Computed values

With LDA, we obtain for the (11-20) dibarium nitride surface (space group R-3m) (5.9 Å film) a work function φ of 0.76 eV.
With WC, we obtain for the (100) famatinite-type Cu3SbSe4 surface (8.4 Å film) a work function φ of 4.94 eV.
Calculations on the (010) ordered Ta0.5Nb0.5As0.5P0.5 surface (space group Imm2) (8.5 Å film) with PBEsol yield a work function φ of 4.68 eV.
Calculations on a (010)-oriented film of CrMnAs2 (about 12 Å thick (on the ordered crystal's own axes), with Fe for the outermost Cr) with r2SCAN (remark: doubtful) yield a work function φ of 3.86 eV.